DFT results

HSE06@PBE gives ordered Mo0.5W0.5O3 (space group Amm2) a computed energy band gap of 2.99 eV. HSE06@PBE predicts that In2SeS (space group R3m) has a computed energy band gap of 0.94 eV. PBE predicts that a (11-20) film of LaGa2 (about 8 Å thick, with Si for the outermost Ga) has an electron work function of 3.84 eV. PET-OMAD-S (machine-learned potential) gives C1 Mo1 S1 Zr1 (space group P-6m2) a G_Hill of 86.44 GPa, a Young's modulus (Voigt–Reuss–Hill average) of 224.4 GPa, an elastic stiffness coefficient c11 of 272.8 GPa, an elastic stiffness coefficient c12 of 111.5 GPa, an elastic stiffness coefficient c13 of 155.7 GPa and an elastic stiffness coefficient c33 of 288.1 GPa. HSEsol predicts that an atomically thin sheet of Bi3 S1 Sb1 Se1 Te4 (remark: doubtful: it includes the strain energy of another functional's geometry) has a mixing enthalpy ΔH_mix with respect to Bi3SbSe2Te4 and Bi3SbS2Te4 in the same 2D structure of 0.380 meV atom⁻¹. PBE+D3(BJ) gives ordered Cd0.25Hg0.75Te (space group P-43m) a volume per atom of 34.1 Å³/atom. WC gives Cd3 Pd1 (space group Pm-3m) a D(E) averaged from about 0.4 eV below to about 0.4 eV above EF of 0.321 states/eV per atom. PBE predicts that the (100) surface of ZnSiO3 (space group C2/m) (11.8 Å film) has a computed Eg^dir of 1.383 eV. SevenNet-l3i5 (machine-learned potential) predicts that a (001)-oriented delta′-dititanium nitride surface (8.8 Å film) has a surface energy γ of 1.61 J/m². PBEsol gives Ba1 Ca1 H6 Li2 (space group Fm-3m) a CBM effective mass of 0.41 m₀. r2SCAN+D3(BJ) gives 2H-lanthanum dibromide (space group P6_3/mmc) a D(E) averaged from about 0.2 eV below to about 0.2 eV above EF of 1.445 states/eV per atom. PBE predicts that C1 N2 Ti3 (space group P2_1/m) has a D(E) averaged from about 0.4 eV below to about 0.4 eV above EF of 0.366 states/eV per atom. PBEsol gives a (110)-oriented Ir1 Nb1 Ta2 surface (space group Fm-3m) (4.5 Å film) a surface energy γ of 2.63 J/m². PET-OMat-S+D3(BJ) (machine-learned potential) gives a neutral germanium-site vacancy in LT-TiPtGe (24-atom cell, from the pure elements) an energy of formation of 4.04 eV. rVV10 predicts that Bi1 S1 Sc1 Te2 (space group R3m) has a computed energy band gap of 0.31 eV. PBEsol gives the (010) face of ZrP2 (zirconium diphosphide) (space group Pnma) (5.2 Å film) an electron work function of 4.20 eV. PBE gives HfSnSiGeO8 (space group Cm) (remark: doubtful: the cell and its end members may not have kept one structure) a formation energy referenced to the Cm phases of HfSnGe2O8 and HfSnSi2O8 of 4.381 meV atom⁻¹. PBE predicts that Hg2Zn2SeSTe2 (space group Pm) has a volume per atom of 29.0 Å³/atom. LDA predicts that the (11-20) surface of Co2NiSi6 (space group P-3m1) (5.6 Å film) has a D(E) averaged from about 0.2 eV below to about 0.2 eV above EF of 0.521 states/eV per atom. PBEsol predicts that Nb1 O8 Sc1 Ta1 Y1 (space group P2) has a mean bond length at the Nb site for 4-fold coordination of 1.906 Å and a mean bond length at the Ta site for 4-fold coordination of 1.952 Å. PBE predicts that a substitutional tantalum impurity at the tungsten site in Li2 O6 Ti1 W1 (space group R3) (1 in 4) has a lattice parameter along the a axis of 5.122 Å, a unit-cell edge length c of 13.76 Å, an average distance from the dopant site to its 6 nearest neighbors of 2.002 Å and a per-atom volume change ΔV/V0 of 0.790 %. LDA gives a (10-10)-oriented Ca1 Ni2 Si1 surface (space group P6_3/mmc) (3.4 Å film) a computed energy band gap of 0.00 eV. MS2 gives ordered GeS0.5Te0.5 (space group Cm) a computed Eg^dir of 0.734 eV. PW91 gives the (100) surface of HfWO4 (space group P21) (9.8 Å film) an electron affinity χ of 4.47 eV. LDA gives a (110)-oriented Ge1 Ni1 Si1 surface (space group F-43m) (3.9 Å film) a D(E) averaged from about 0.2 eV below to about 0.2 eV above EF of 0.411 states/eV per atom. PBEsol gives a slab cut parallel to the (001) plane of Ba2 Cu1 O3 (about 13 Å thick (on the ordered crystal's own axes)) an electron work function of 1.70 eV. PBEsol predicts that Br substituting for Te (site 2 of 2) in TeSe (space group C2) (8.33% Br) has a lattice parameter along the a axis of 13.23 Å, a unit cell dimension b of 4.169 Å, a unit-cell edge length c of 7.172 Å, an average distance from the dopant site to its 2 nearest neighbors of 2.877 Å and a per-atom volume change ΔV/V0 of -0.632 %. LDA predicts that the (11-20) face of Al2O3 (aluminum oxide) (space group R3m) (7.5 Å film) has a computed energy band gap of 3.19 eV. Measurements on bulk Al2O3 (hR10, R-3c) find a band gap of 8.7 eV (ceramic, >99% purity). PBE predicts that the (110) surface of HfZrC2 (space group P4/mmm) (4.7 Å film) has a mean NN distance of 2.214 Å, a z_max − z_min of the slab's atomic positions of 2.242 Å and a closest atom–atom distance of 2.189 Å. HSE06 gives a (11-20)-oriented ordered Hg0.5Zn0.5Te surface (space group R3m) (8.8 Å film) an electron affinity χ of 3.59 eV. PBEsol gives a substitutional tungsten impurity at the molybdenum site in Mo1 N2 Nb1 (space group P-6m2) (1 in 9) a D(E) averaged from about 0.4 eV below to about 0.4 eV above EF of 0.537 states/eV per atom. LDA gives a slab cut parallel to the (110) plane of TiO2 (titania) (about 13 Å thick) an E_vac − E_VBM of 7.71 eV.